Q: What does r²SCAN give for magnesium substituting for gallium together with added hydrogen near the amorphous HfO₂/amorphous InGa₃Zn₂O₈ interface (2.9 Å deep in a-InGa₃Zn₂O₈, measured from interface 1) (remark: one site in one model; its depth differs with its charge; not checked against measurements)?
A: The H binding energy relative to interstitial H 4.9 Å into a-InGa₃Zn₂O₈, positive if bound, EF at the VBM of a-InGa₃Zn₂O₈ is 0.05 eV.